{"compound": "hydroxylated α-cristobalite SiO2(101) with 4.9 single silanols per nm²", "system": "reaction Sn-O-H* + Hf(NMe2)4 → Sn-O-Hf(NMe2)3* + HNMe2 (next cycle's ligand exchange; following O-H* + SnCl4 → O-SnCl3* + HCl and then O-SnCl3* + H2O → O-SnCl2(OH)* + HCl and then O-SnCl2(OH)* + H2O → O-SnCl(OH)2* + HCl and then O-SnCl(OH)2* + H2O → O-Sn(OH)3* + HCl; the grafted Sn is bonded to one O and one OH of the surface), A = 1.63 nm² per surface cell", "method": "ωB97M-V//r2SCAN+rVV10", "remark": "not checked against measurements", "E_ads of the unreacted molecule (negative = bound) [eV]": -2.67}
{"compound": "otherwise H-passivated Si(001)-2×1 surface with rebonded SB steps", "system": "reaction AsH2C(CH3)3(g) → AsHC(CH3)3* + H* (dissociative adsorption) at the two atoms of the upper terrace's last dimer (bare Si and bare Si), A = 4.73 nm² per surface cell", "method": "HSE06-D3(BJ)//r2SCAN+rVV10", "remark": "not checked against measurements", "E_ads of the unreacted molecule (negative = bound) [eV]": -1.40, "energy of reaction, from isolated reactants to product [eV]": -2.71}